DFT results

- Fe<sub>2</sub>TaIn (Fm-3m): r2SCAN meta-GGA bulk modulus B<sub>0</sub> 152 GPa
- Sr<sub>2</sub>RhC<sub>2</sub> (P-3m1): r2SCAN meta-GGA maximum local magnetic moment 0.01 μ_B, magnetization 0.02 T, absolute spin polarisation at the Fermi level 18 %
- Sr<sub>6</sub>NiZnSn (Immm): r2SCAN meta-GGA density ρ 3.94 g/cm^3, energy of cohesion 2.46 eV per atom, density of states at the Fermi level 0.648 per eV per atom
- rhodium oxyhydroxide (Pmn2<sub>1</sub>): r2SCAN+rVV10 density ρ 6.92 g/cm^3, energy of cohesion 4.53 eV per atom